Compound  Symmetry  System  Theory  Remark  Apparent carrier conc. n_Hall at 295 K (from magnitude of avg. R_H) [×10²² cm⁻³]  Hall mobility per nanometre of carrier mean free path (T = 295 K) [cm²/Vs]
Cu2ZnGeTe4  I-42m  r2SCAN structure  r2SCAN + spin-orbit coupling + Boltzmann transport with a constant mean free path  the same calculation in r2SCAN missed its lab check; without dispersion, so weakly bound layers or chains may lie too far apart; its Fermi surface is small, so slight doping could change this greatly; it has a gap, or nearly one, in some functional, so may be no metal  0.0676  2.71
θ-CuGa2  -  r2SCAN structure  HSE06 + Boltzmann transport with a constant mean free path  the same calculation in r2SCAN missed its lab check  59.7  0.104
cubic BaNbO3  -  r2SCAN structure  HSE06 + Boltzmann transport with a constant mean free path  the same calculation in r2SCAN missed its lab check  1.93  2.12
Ti2Cu  I4/mmm, tetragonal  r2SCAN structure  PBEsol + Boltzmann transport with a constant mean free path  the same calculation in r2SCAN missed its lab check  4.10  0.978
half-Heusler MgPtSb  -  r2SCAN structure  PBEsol + Boltzmann transport with a constant mean free path  the same calculation in r2SCAN missed its lab check  2.73  1.98
YAlGe  Cmcm, orthorhombic  r2SCAN structure, axes a < c < b  r2SCAN + Boltzmann transport with a constant mean free path  this method missed its lab check; so anisotropic that a polycrystal's value can lie far from the mean  1.55  1.93
B2 HfRu  Pm-3m  r2SCAN structure  HSE06 + Boltzmann transport with a constant mean free path  the same calculation in r2SCAN missed its lab check  1.22  1.90
RbAu4In6  P-6m2, hexagonal  r2SCAN structure  PBEsol + Boltzmann transport with a constant mean free path  the same calculation in r2SCAN missed its lab check  1.79  1.98
Ba2Cd3Bi4  Cmce, orthorhombic  r2SCAN structure, axes a < c < b  PBEsol + Boltzmann transport with a constant mean free path  the same calculation in r2SCAN missed its lab check; without dispersion, so weakly bound layers or chains may lie too far apart; the mean Hall coefficient's sign depends on the scattering that is assumed; may not be converged; so anisotropic that a polycrystal's value can lie far from the mean  0.421  3.95
Li2AuGa  F-43m  r2SCAN structure  PBEsol + Boltzmann transport with a constant mean free path  the same calculation in r2SCAN missed its lab check  11.6  0.602
Ba2Pd  Pnma, orthorhombic  r2SCAN structure, axes b < a < c  LAK + Boltzmann transport with a constant mean free path  the same calculation in r2SCAN missed its lab check; so anisotropic that a polycrystal's value can lie far from the mean  0.990  1.94
LuNiGa  Pnma  r2SCAN structure, axes b < a < c  PBEsol + Boltzmann transport with a constant mean free path  the same calculation in r2SCAN missed its lab check; so anisotropic that a polycrystal's value can lie far from the mean  4.51  0.979